DFT results

Compound, Case, Theory, Remark, Result
thermal ALD of Ru on Ru(0001) using Ru(acac)2(CO)₂ and N₂O, "doses: 10 Pa for 2 s then 100 Pa for 10 s, with 5 s purges, acac: acetylacetonate", a mean-field microkinetic model on r²SCAN+rVV10//rev-vdW-DF2 (worse than guessing on published processes), "this model missed its lab check; the model has no sink for the precursor's carbon, so any that stays limits growth; self-limited growth, with solid C favoured", net per-cycle Ru growth at 300 °C 1.9 atoms/nm²
"tetragonal P42/nmc phase of ZrO₂ with 6.25% Ce on cation sites, the dopants filling neighbouring cation planes one after another, planes normal to the polar phase's b axis", "Zr₃₀Ce₂O₆₄ supercell, cell shape and volume relaxed to zero stress", PBEsol, not checked against measurements, calculated E_gap (counting any defect levels) 2.46 eV